* NaBa$_{3}$RuS$_{6}$ (space group R-3c): r2SCAN total magnetic moment per atom 0.00 μB per atom
* iridium monosilicide (space group P2$_{1}$3): r2SCAN total magnetic moment per atom 0.00 μB per atom
* K$_{3}$Ba$_{4}$Mn$_{12}$Ga$_{4}$As$_{16}$ (space group P-3m1): r2SCAN total magnetic moment per atom 0.00 μB per atom
* beryllium sulphide (space group P6$_{3}$mc): r2SCAN total magnetic moment per atom 0.00 μB per atom
* Ca$_{4}$MgRu (space group F-43m): r2SCAN total magnetic moment per atom 0.00 μB per atom
* Li$_{2}$Ti$_{3}$Pd$_{2}$AuInAl$_{2}$ (space group P3m1): B3LYP total magnetic moment per atom 0.00 μB per atom
* Cu2SiTe3 (space group Pnma): HSE06 total magnetic moment per atom 0.00 μB per atom
* Ni$_{5}$Cu$_{2}$Be$_{5}$Zn$_{2}$ (space group Pmm2): r2SCAN (remark: the magnetic order is undecided) total magnetic moment per atom 0.01 μB per atom
* zinc-blende Sn$_{0.5}$Si$_{0.5}$: r2SCAN total magnetic moment per atom 0.00 μB per atom
* CsRbNi$_{2}$Cr$_{3}$O$_{12}$ (space group P2$_{1}$3): r2SCAN+U (remark: the magnetic order is undecided) total magnetic moment per atom 0.05 μB per atom
* Ag5(PO4)Se (space group P4/nmm): r2SCAN+rVV10 total magnetic moment per atom 0.00 μB per atom
* TlCu$_{3}$Sc$_{2}$S$_{5}$ (space group Cmcm): r2SCAN total magnetic moment per atom 0.00 μB per atom
* Ba$_{2}$Hf$_{2}$Si$_{3}$O$_{12}$ (space group P2$_{1}$2$_{1}$2$_{1}$): r2SCAN total magnetic moment per atom 0.00 μB per atom
* HgZn$_{10}$Tl (space group I4$_{1}$/amd): PBEsol total magnetic moment per atom 0.00 μB per atom
* LaZnAlP$_{2}$O (space group Pmn2$_{1}$): HSE06 total magnetic moment per atom 0.00 μB per atom
* BaCaPt4 (space group P6/mmm): r2SCAN total magnetic moment per atom 0.00 μB per atom